Calculated properties

Crystal & Space group & System & observed & Theory & Remark & Result \\
\hline
szmikite (MnSO4·H2O) & - & - & - & a test of r2SCAN+U's magnetic order (no splitting calculated) & - & HSE06-calculated average altermagnetic (AM) splitting of opposite-spin bands 0.000 eV \\
FeNiSi4 & P4/mmm & - & - & r2SCAN meta-GGA & - & net spin moment 0.00 μB/atom \\
TiRuO4 & #109 & - & - & HSE06 hybrid DFT & - & HSE06-calculated average altermagnetic (AM) splitting of opposite-spin bands 0.189 eV \\
MgB2C2 & Pnnm & - & - & AFQMC on cohesion (with the RPA's size correction) & - & E_coh (AFQMC) 5.92 eV per atom; relative correlation contribution to the cohesive energy 26 % \\
Nb8Mn12Be3Zn & P2/m & - & - & r2SCAN meta-GGA & - & highest magnetic moment on any atom 2.85 μB; spontaneous magnetization 0.00 T; spin polarization ratio at the Fermi energy (absolute value) 0.00 %; energy change from FM to the most stable non-FM ordering -194.5 meV per magnetic atom \\
Ba6SrBr14 & #148 & - & - & r2SCAN meta-GGA & - & bulk elastic modulus 27 GPa \\
Sc3O5 & #12 & - & - & r2SCAN meta-GGA & - & ρ 4.03 g/cm3; ΔE vs. competing phases 113 meV per atom; crystal binding energy relative to isolated atoms 6.79 eV per atom \\
Sr2YMnO5 & #111 & - & - & r2SCAN+U & - & atomic volume 15.4 Å^3/atom \\
PtVO2 & #6 & - & - & r2SCAN+U & the magnetic order is undecided & highest magnetic moment on any atom 1.17 μB; spontaneous magnetization 0.23 T; spin polarization ratio at the Fermi energy (absolute value) 32 %; energy change from FM to the most stable non-FM ordering 0.0 meV per magnetic atom \\
tetragonal molybdenum digermanide & - & - & - & r2SCAN meta-GGA & - & net spin moment 0.00 μB/atom \\
SmFeO3 (samarium orthoferrite) & #161 & - & - & r2SCAN meta-GGA & - & modulus of rigidity (G) 73 GPa; Young's modulus E 188 GPa \\
ZrMo2O5 & #2 & - & - & r2SCAN meta-GGA & - & ΔE_f -2.47 eV per atom \\
LaMg3As3 & #58 & - & - & r2SCAN+rVV10 & - & atomic volume 25.2 Å^3/atom \\
Na4Li7Cu3SnTe9 & #20 & - & - & r2SCAN meta-GGA & - & modulus of rigidity (G) 16 GPa; Young's modulus E 40 GPa \\
NiGaO3 & P21/m & - & - & r2SCAN+U & - & computed minimum direct band gap 0.84 eV \\
CeBN & Cmcm & - & - & r2SCAN meta-GGA & - & ΔE_f -1.35 eV per atom \\
Sc2S3 (scandium(III) sulfide) & #71 & - & Sc2S3 (Fddd): formation enthalpy = -1171.5 kJ/mol (298 K) & r2SCAN+rVV10 & - & ΔE_f -2.20 eV per atom \\
AlCr7O12 & #148 & - & - & the RPA on the spins' coupling (on r2SCAN+U's orbitals) & - & FM stabilisation energy in the random-phase approximation (RPA) -54 meV per magnetic atom \\
HfSnMoTe6 & #2 & - & - & r2SCAN+rVV10 & - & atomic volume 29.7 Å^3/atom \\
Ba2MnF7 & #4 & - & - & r2SCAN+U & - & ΔE_f -3.65 eV per atom \\
CoNiB & #69 & - & - & r2SCAN meta-GGA & - & highest magnetic moment on any atom 1.48 μB; spontaneous magnetization 0.00 T; spin polarization ratio at the Fermi energy (absolute value) 0.00 %; energy change from FM to the most stable non-FM ordering -44 meV per magnetic atom \\
cristobalite-type BAsO4 & I-4 & - & - & AFQMC on cohesion (with the RPA's size correction) & - & E_coh (AFQMC) 5.24 eV per atom; relative correlation contribution to the cohesive energy 40 % \\
LaCo2Cu3 & #191 & double counting: fixed, bands: pbesol, kelvin: 600 & - & PBEsol+DMFT at 600 K with a fixed double counting, paramagnetic & - & DMFT spectral gap in the paramagnetic state 0.0 eV; DMFT mass enhancement 2.39; γ per formula unit (DMFT) 74.1 mJ/(mol K²); largest long-lived local moment along one axis in paramagnetic DMFT 0.80 μB; highest DMFT-calculated instantaneous local moment along the quantization axis 1.59 μB \\
Ni5ZrO4(BO3)2 & #26 & - & - & HSE06 hybrid DFT & - & ΔE_f -2.09 eV per atom \\
KAlBi & #11 & - & - & r2SCAN meta-GGA & - & ΔE_f -0.30 eV per atom \\
Ca3MoO5 & #14 & - & - & r2SCAN meta-GGA & - & highest magnetic moment on any atom 0.97 μB; spontaneous magnetization 0.00 T; energy change from FM to the most stable non-FM ordering -11 meV per magnetic atom \\
Ir4GaAl2 & #139 & (105) face & - & r2SCAN meta-GGA & - & work function φ 4.84 eV \\
BiAlO4 & #109 & - & - & r2SCAN+rVV10 & - & bulk elastic modulus 186 GPa \\
ZnGaSe2 & #6 & - & - & r2SCAN+rVV10 & - & ΔE_f -0.70 eV per atom \\
Co2GeO5 & #15 & - & - & r2SCAN+U & - & computed minimum direct band gap 2.01 eV \\
NbVO5 & Pnma & - & - & r2SCAN meta-GGA & - & ΔE_f -2.69 eV per atom \\
Nb2VMn3 & #166 & (01-15) face & - & r2SCAN meta-GGA & - & work function φ 4.04 eV \\